{"compound": "Na2Si2O5 glass", "system": "reaction Na-O + H2O → Na-OH + H-O of one molecule with one Na-O bond, at one 2.33 Å bond picked as typical, with the attacked Na bonded to 5 O, and the leaving O to 1 Si and 3 Na at angles of 94°, 101° and 113° to the bond, at the transition state", "method": "r2SCAN+rVV10", "remark": "a learned potential made the glass; other bonds change too; the attacked bond doesn't fully break", "Bader charge on the attacked Na atom [e]": 0.86, "AIM charge on the departing oxygen atom [e]": -1.49, "Bader charge on the O atom of the molecule [e]": -1.40, "Bader effective charge of the H atom that undergoes transfer [e]": 0.66}